| formula | system | theory | remark | result |
|---|---|---|---|---|
| reaction Ru(C2H5)Cp(CO)2* → Ru(CH3CH)Cp(CO)2* + H* on Ru(10-15) precovered with 8.9 O per nm² | slab cell with a surface area of 1.69 nm² | harmonic transition-state theory on rev-vdW-DF2 | this method missed its lab check on clean surfaces' barriers; the layer rearranges into a higher form than its reference, and a lower one may exist; the layer has a lower arrangement that the search missed; the search may have missed a lower arrangement of the layer; may be too fast, as any rise to the separated fragments isn't counted | log10 of the forward rate constant in s⁻¹ (200 °C) 3.9; log10 of the forward rate constant in s⁻¹ (300 °C) 5.5; log10 of the forward rate constant in s⁻¹ (400 °C) 6.5 |
| H2O* dissociation to OH* + H* on CO/Mo(110) with 12.5 CO species/nm² | slab cell with a surface area of 1.12 nm² | harmonic transition-state theory on rev-vdW-DF2 | this method missed its lab check on clean surfaces' barriers | log10 of the forward rate constant in s⁻¹ (200 °C) 8.0; log10 of the forward rate constant in s⁻¹ (300 °C) 9.0; log10 of the forward rate constant in s⁻¹ (400 °C) 9.7; log10 of the backward rate constant in s⁻¹ (300 °C, per site at unit coverages) -0.5 |
| CH3OH* dissociation to CH2OH* and H* on the Ir(111) surface with 1.9 preadsorbed EtCp ligands per nm² | slab cell with a surface area of 1.61 nm² | harmonic transition-state theory on r2SCAN+rVV10//rev-vdW-DF2 | the same calculation in rev-vdW-DF2 missed its lab check on clean surfaces' barriers | log10 of the forward rate constant in s⁻¹ (200 °C) 5.9; log10 of the forward rate constant in s⁻¹ (300 °C) 6.9; log10 of the forward rate constant in s⁻¹ (400 °C) 7.6; log10 of the backward rate constant in s⁻¹ (300 °C, per site at unit coverages) 6.7 |
| RhO(chd)* → Rh(chd)* + O* on the Rh(100) surface | chd: 1,3-cyclohexadiene | harmonic transition-state theory on r2SCAN+rVV10//rev-vdW-DF2 | the same calculation in rev-vdW-DF2 missed its lab check on barriers | log10 of the forward rate constant in s⁻¹ (200 °C) 10.8; log10 of the forward rate constant in s⁻¹ (300 °C) 11.2; log10 of the forward rate constant in s⁻¹ (400 °C) 11.5; log10 of the backward rate constant in s⁻¹ (300 °C, per site at unit coverages) 9.9 |